Computed values

Within r2SCAN+U, Li5Fe3Ti2O10 in P-1 is found to have a maximum on-site magnetic moment of 3.95 μB and a ferromagnetic stabilization energy relative to the lowest competing magnetic order of -11 meV per magnetic atom.
Within the study of a defect (r2SCAN+rVV10, against HSE06's band edges), Mn substituting for vanadium (Mn_{V}) in beta-V2O5 in P2_1/m is found to have a defect formation energy at mid-gap under the most favorable growth conditions of 1.64 eV.
Bi3ScTa12O36 in Cm was studied in r2SCANh, where its ΔEf equals -2.89 eV per atom.
Within r2SCAN, VSi31O64 in C2 is found to have a volumetric mass density of 2.33 g/cm³, a signed distance to the hull of all other phases (positive above) of 17 meV/atom and a cohesive energy per atom of 6.44 eV per atom.